Calculated properties

Within LDA, Ta3MoRh2Co2 (Fmm2, No. 42) (remark: doubtful: it includes the strain energy of another functional's geometry) is found to have a ΔH_mix relative to Mo2RhCo (Pmmm) and Ta2RhCo (Pmmm) of -10.75 meV atom⁻¹.